DFT results

* HfN (hafnium(III) nitride) [P63/mmc], 5 GPa, relaxed from the NiAs prototype: DFT (LDA) (remark: doubtful: it includes the strain energy of another functional's geometry) enthalpy relative to the P63/mmc phase 361.6 meV atom⁻¹